When an O atom (bonded to 2 In, 1 Ga and 1 Zn; 2.97 Å from the defect) at an O vacancy holding one H (charge -1; as H on metal; the missing O was bonded to 3 In; nearest metals In at 1.9 Å, In at 2.0 Å, In at 2.2 Å, Zn at 3.0 Å and In at 3.1 Å) in amorphous InGaZnO4 is calculated with r2SCAN (remark: not checked against measurements; a learned potential made the glass; it may ionize in a larger cell; metals trap two of the electrons, and in HSE06 such forms are almost never as stable as charge +1; without the cell's charged background, about 0.2 eV higher per unit of positive charge; with the core hole its sign may differ), the O 1s BE shift (initial state only) vs. mean O BE of the defect-free film is -0.24 eV and the O 1s BE shift (initial state only, same atom, defective minus pristine) is 0.08 eV.